Computed values

formula & symmetry & theory & result & experiment \\
\hline
SiNH & Pca21 & GGA-PBE & theoretical smallest direct gap 5.50 eV & - \\
Li4MnH6 & Im-3m & r²SCAN & formation enthalpy -0.3 eV per atom & - \\
Rb3NaCoH6 & R-3m & r²SCAN & D_calc 2.47 g/cm³; cohesive energy (E_coh) 2.20 eV per atom; density of states at the Fermi energy 0.25 per eV per atom & - \\
AgNiF3 & Cmcm & r²SCAN & formation enthalpy -1.8 eV per atom & - \\
ReO3 & P6/mmm & GGA-PBE & G 112 GPa; Young's modulus E 279 GPa & ReO3 (cubic, Pm-3m): shear modulus = 110.4 GPa (300 K, Hill average from single-crystal elastic constants, ultrasonic pulse) \\
CsCu2F7 & Cmmm & r²SCAN & formation enthalpy -2.0 eV per atom & - \\
LaFeMoO6 & P21/m & r²SCAN+U & D_calc 5.47 g/cm³; decomposition energy (negative if stable) 49 meV per atom & - \\
AgVF7 & P21 & r²SCAN+U & atomic volume 15 Å3/atom & - \\
MgBe4TeSe4 & P21 & HSEsol & atomic volume 19 Å3/atom & - \\
BiCuP2Se6 & P-31c & r²SCAN+rVV10 & formation enthalpy -0.2 eV per atom & - \\
LaLuWO6 & P21 & HSE & theoretical smallest direct gap 4.33 eV & - \\
double perovskite Ca2NiOsO6 & - & GGA-PBE & formation enthalpy -1.8 eV per atom & - \\